Calculated properties

r2SCAN predicts that the (100) face of monoclinic AlInTe3 (P21/c) (12.4 Å thick film) has an avg. NN distance r_NN of 2.654 Å, a slab thickness between the outermost nuclei of 12.44 Å and a shortest interatomic contact of 2.584 Å.

r2SCAN predicts that the (110) face of cubic MnCrVSi (F-43m) (6.0 Å thick film) (remark: doubtful) has an avg. NN distance r_NN of 2.469 Å, a slab thickness between the outermost nuclei of 4.242 Å and a shortest interatomic contact of 2.459 Å.

HSE06 predicts that the (110) face of cubic FrAt (Pm-3m) (9.9 Å thick film) has an avg. NN distance r_NN of 4.119 Å, a slab thickness between the outermost nuclei of 6.761 Å and a shortest interatomic contact of 4.091 Å.

PBEsol predicts that a (110) film of HfAuCuIn (about 9 Å thick, with Zn for the outermost Cu) has an avg. NN distance r_NN of 2.773 Å, a thickness between the outermost atoms of 7.970 Å and a d_NN between a substituted site and the rest of the film of 2.844 Å.